r²SCAN+rVV10 run on hydroxylated m-HfO2(-111) with 2.3 terminal OH, 2.3 bridging OH and 2.3 H2O per nm², surface O atom (bonded to 3 Hf, and to Mg of the adsorbate; 1.8 Å below the adsorbate-free surface's top heavy atom) beside the adsorbed product of the step O-H* + MgCp2 → O-Mg(C5H5)* + CpH, coverage 0.76 × 10¹⁴ cm⁻² (remark: the product may have lower forms) finished: shortest bond length O-Hf = 2.11 Å, longest bond length O-Hf = 2.28 Å, bond length O-Mg (to the adsorbate) = 2.17 Å